Computed values

## BaNi3P2 (C2/m), (100) surface, 13.2 Å film
PBEsol results
surface energy γ: 1.23 J/m²

## SrCaAg2 (P4/mmm), (110) surface, 8.0 Å film
PET-MAD-S 1.6 (machine-learned potential) results
surface energy γ: 0.60 J/m²

## La8CuSn2 (P-1), (010) surface, 12.9 Å film
SG4 results
remark: doubtful: it includes the strain energy of another functional's geometry
surface energy γ: 1.00 J/m²

## Nb$_2$Rh$_2$InSb (110) (I-42d), 8.7 Å thick
WC results
remark: doubtful: it includes the strain energy of another functional's geometry
surface energy γ: 2.08 J/m²

## Gd$_2$CCl (11-20) (R-3m), 5.5 Å thick
HSE06 results
remark: doubtful: it includes the strain energy of another functional's geometry
surface energy γ: 1.16 J/m²

## La$_4$Ag$_3$Sn (100) (I4/mmm), 8.1 Å thick
r2SCAN results
surface energy γ: 0.79 J/m²

## CaNi$_4$Sb$_2$ (001) (P4$_2$/mnm), 9.8 Å thick
r2SCAN results
surface energy γ: 1.32 J/m²

## ZnAlSbTe (11-20) (R3m), 6.5 Å thick
HSE12 results
remark: doubtful: it includes the strain energy of another functional's geometry
surface energy γ: 0.49 J/m²

## W$_2$IrRh (100) (I4/mmm), 9.7 Å thick
PET-OMat-S (machine-learned potential) results
surface energy γ: 3.14 J/m²

## Sr$_2$Ti$_2$Bi$_2$OF$_2$ (100) (I4/mmm), 8.1 Å thick
BEEF-vdW results
remark: doubtful: it includes the strain energy of another functional's geometry
surface energy γ: 0.82 J/m²

## Fe$_2$PtNi (10-10) (R-3m), 4.5 Å thick
HSE06 results
remark: doubtful: it includes the strain energy of another functional's geometry
surface energy γ: 1.71 J/m²

## GaB$_2$P$_3$ (100) (Imm2), 8.4 Å thick
PBEsol results
surface energy γ: 1.27 J/m²